Simulation summary

- K2SrCdBiSb (I212121): SevenNet-l3i5 (machine-learned potential) bulk modulus B0 16 GPa
- InBiS2 (P2/c): SCAN (remark: doubtful: it includes the strain energy of another functional's geometry) ΔEf -0.49 eV per atom
- Be3P2 (P63/mmc): PET-OMat-S (machine-learned potential) atomic volume 13.7 Å^3/atom
- Na2MgSnSe4 (I-4): DFT (PBEsol) C44 11.12 GPa
- MgHfIr2 (Fm-3m): SOGGA11 electronic density of states near the Fermi level (within about 0.2 eV) 0.102 states/eV per atom, Drude plasma energy ħω_p averaged over directions 1.915 eV, ρ0λ averaged over transport directions 81.41 10⁻¹⁶ Ω m²
- Lu2AsBi (R-3m): optB86b-vdW electronic density of states near the Fermi level (within about 0.2 eV) 0.188 states/eV per atom, average vF 6.916 10⁵ m/s
- TiPd5P (P4/mmm): vdW-DF-C09 atomic volume 14.7 Å^3/atom
- YMn2GeSi (I4mm): PET-OMat-S (machine-learned potential) ΔEf -0.59 eV per atom
- NaCeSe2 (R-3m): MACE-MPA-0 (machine-learned potential) (remark: without LO-TO splitting) highest phonon wavenumber at q = 0 (without LO–TO splitting) 162 cm⁻¹
- CuAu-ordered GaAlAs2 (P-4m2), at 4 GPa: DFT (r2SCAN) (remark: doubtful: two programs disagree under PBEsol) lattice thermal conductivity parallel to c (300 K) 46.27 W/mK; vs expt.: Al0.5Ga0.5As (alloy, F-43m) at ambient pressure: thermal conductivity 11 W/(m K) (alloy)
- BaAuSn (P-6m2): hybrid DFT (HSE06) electronic density of states near the Fermi level (within about 0.2 eV) 0.500 states/eV per atom, average vF 5.631 10⁵ m/s
- Cs2KNaOI2 (Immm): r2SCAN+D3(BJ) static dielectric constant ε0 8.5